Calculations on a C atom (in C4H12NOSi; bonded to 3 H and C; one of 2 alike) of the adsorbed product of the step O-SiH2(NEt2)* + N2O → O-SiH(NEt2)(OH)* + N2 (earlier: SiH2(NEt2)2 binds at O-H and loses NEt2 as HNEt2) on silanol-terminated SiO₂ (α-cristobalite, (101) face) with 4.9 single ≡Si–OH sites per nm² (adsorbate coverage of 0.61 per nm²) with PBEsol ΔSCF on r2SCAN+rVV10 geometries (remark: its lab check passed, but had no case like this; the product may have lower forms) yield a core-level C 1s binding energy (from the vacuum level of the adsorbate-free surface, calibrated to one measured line) of 290.25 eV. With RPBE ΔSCF on r2SCAN+rVV10 geometries, we obtain for a C atom (in C8H10O2Ru; bonded to 3 H and C; one of 2 alike) of the adsorbed product of the step Ru(dmbd)(CO)3 → Ru(dmbd)(CO)2* + CO* (dmbd = 2,3-dimethylbutadiene) on Ru(0001)-(2×2) with 0.25 ML of O in hcp sites (adsorbate coverage of 0.99 per nm²) (remark: its lab check passed, but had no case like this; the product may have lower forms) a core-level C 1s binding energy (from the Fermi level, calibrated to one measured line) of 284.46 eV.